{"compound": "(111)-oriented BaF2 surface", "system": "ligand transfer F* + AlCl(CH3)2 → CH3* + AlFCl(CH3), which hands CH3 to a top Ba atom (originally bonded to 7 F), 1.48 nm² supercell", "method": "r2SCAN+rVV10", "zero-point energy correction to the activation barrier, relative to the adsorbed state [eV]": -0.06, "ΔZPE‡ (separated reactants → TS) [eV]": 0.01, "change in zero-point energy on adsorption, before reaction [eV]": 0.07, "ZPVE correction to ΔE_rxn (separated products relative to separated reactants) [eV]": -0.04}
{"compound": "hydroxylated rutile SnO2 (110) surface with terminal and bridging OH densities of 4.7 and 4.7 nm⁻² respectively", "system": "reaction O-ZnEt* + H2O → O-Zn(OH)* + C2H6 (co-reactant's ligand exchange; following O-H* + ZnEt2 → O-ZnEt* + C2H6; the grafted Zn is bonded to one O and one OH of the surface), 1.29 nm² supercell", "method": "r2SCAN+rVV10", "remark": "sensitive to the slab's thickness", "ΔZPE‡ (transition state minus adsorbed state) [eV]": -0.10, "difference in zero-point energy between the transition state and the separated reactants [eV]": 0.00, "zero-point vibrational contribution to ΔE_ads in the pre-reaction state [eV]": 0.10}
{"compound": "(111)-oriented germanium in which every top surface atom carries one H atom", "system": "etch step (*Ge)GeHCl2 + HCl(g) → *GeH + GeHCl3(g) (HCl breaking the last Ge-Ge back bond), cell area 1.25 nm²", "method": "r2SCAN+rVV10", "ΔZPE‡ (relative to the adsorbed state) [eV]": -0.05, "zero-point correction to the barrier measured from the separated reactants [eV]": -0.03, "vibrational zero-point correction to ΔE_ads of the unreacted molecule [eV]": 0.02, "ΔE_ZPE (separated reactants → separated products) [eV]": 0.04}
{"compound": "amorphous SiO2 with 1.4 free OH groups per square nanometre", "system": "ligand transfer O* + CF4 → O-CF3* + F*, which hands F to a top Si atom (originally bonded to 4 O), 1.45 nm² supercell", "method": "r2SCAN+rVV10", "remark": "one patch of a glass that a learned potential made; the site is in a strained three-membered ring; the surface is metastable, as it has a lower form", "zero-point energy correction to the activation barrier, relative to the adsorbed state [eV]": -0.01, "ΔZPE‡ (separated reactants → TS) [eV]": 0.02, "change in zero-point energy on adsorption, before reaction [eV]": 0.03, "ZPE correction to the reaction energy (separated reactants → product) [eV]": 0.04}
{"compound": "otherwise bare Si(001)-2×1 with one C atom in the nearest like top site that isn't bonded to the site", "system": "reaction PH2* → PH* + H* (decomposition of an adsorbed fragment; the group's H moves to a surface Si atom that is two bonds from its site) at the two atoms of one dimer (Si-PH2 and Si-H), 2.36 nm² supercell", "method": "r2SCAN+rVV10", "remark": "a bare dimer is flat rather than buckled in some state", "ΔZPE‡ [eV]": -0.11, "ZPE correction to the reaction energy [eV]": -0.04}
{"compound": "H-covered AlN(000-1)", "system": "reaction SiH2Cl2(g) + H* → SiH2Cl* + HCl(g) (exchange with a surface group; the molecule's Cl atom bonds to the surface group's H atom, and the rest of the molecule stays on the surface) at a surface N atom, H on three top atoms in four, 1.00 nm² cell", "method": "r2SCAN+rVV10", "zero-point correction to the barrier height measured from the adsorbed reactants [eV]": -0.18, "zero-point vibrational energy (ZPVE) correction to the transition state energy with respect to the isolated reactants [eV]": -0.13, "ΔZPE_ads (pre-reaction state) [eV]": 0.05, "ZPE contribution to ΔE_rxn (separated products relative to separated reactants) [eV]": -0.12}
{"compound": "clean Cu(111)", "system": "reaction NH2* → NH* + H* (ligand's decomposition on a metal; following NH3 → NH2* + H), 0.88 nm² supercell", "method": "r2SCAN+rVV10", "ΔZPE‡ [eV]": -0.20, "ZPE correction to the reaction energy [eV]": -0.14}
{"compound": "otherwise adsorbate-free Ge(111)-2×2 with adatoms", "system": "reaction CH3* + H* → CH4(g) (recombinative desorption) at an adatom and the nearest rest atom (Ge-CH3 and Sn-H), 1.66 nm² supercell", "method": "r2SCAN+rVV10", "ΔZPE‡ [eV]": -0.07, "zero-point vibrational contribution to the energy of reaction to the separated products [eV]": 0.04}